Simulation summary

formula, symmetry, case, theory, mean N–C distance (defect N to 3 C neighbours) [Å], mean S–C distance (defect S to 3 C neighbours) [Å]
carbon, "Fd-3m, no. 227", "complex of a substitutional N dopant and a substitutional S dopant, defect charge +1, point group C3v", HSE06 at r2SCAN's lattice, 1.443, 1.677